## TaPd2 (010) surface (space group Immm, orthorhombic), 3.8 Å film
DFT-PBEsol results
surface energy γ: 2.67 J/m^2

## Sc6Zn5Si (010) surface (space group Cmmm, orthorhombic), 21.0 Å film
hybrid DFT (HSE06) results
remark: doubtful: it includes the strain energy of another functional's geometry
surface energy γ: 1.49 J/m^2

## HfNiSi3 (100) surface (space group Cmmm, orthorhombic), 7.7 Å film
PET-OMat-S (machine-learned potential) results
surface energy γ: 1.37 J/m^2

## AlSiP3 (001) surface (space group Pnma, orthorhombic), 6.1 Å film
SOGGA results
surface energy γ: 0.52 J/m^2

## SnGe4Se4Te (11-20) surface (space group R3m, rhombohedral), 8.0 Å film
HISS results
remark: doubtful: it includes the strain energy of another functional's geometry
surface energy γ: 0.18 J/m^2

## YZnGa3 (100) surface (space group I4mm, tetragonal), 10.4 Å film
DFT-PBEsol results
surface energy γ: 0.88 J/m^2

## Sc2IrPt (space group P4/mmm), (110) surface, 9.1 Å film
MACE-MPA-0 (machine-learned potential) results
surface energy γ: 1.29 J/m^2

## PdAu2Sn2 (001) surface (space group C2/c, monoclinic), 13.1 Å film
HISS results
remark: doubtful: it includes the strain energy of another functional's geometry
surface energy γ: 0.86 J/m^2